Computed values

formula & symmetry & case & theory & energy relative to the unstrained cell [meV/atom] & mean in-plane stress, positive in tension [GPa] \\
\hline
ordered NiGe$_{0.5}$Si$_{0.5}$ & P2$_{1}$/m, #11 & (100) biaxial strain, ε = -1.6% & MACE-MPA-0 (machine-learned potential) & 3.414 & -2.648 \\